* hexagonal Y$_{2}$O$_{2}$S (P-3m1), -1% biaxial strain in the (11-20) plane: DFT-PBE hole mass (harmonic mean over directions) 1.037 m_e, energy relative to the unstrained cell 2.271 meV/atom, mean in-plane stress, positive in tension -2.111 GPa
* HfZrSe4, sheet, +3% uniaxial strain along a shortest lattice vector: rVV10 hole mass (harmonic mean over directions) 0.157 m_e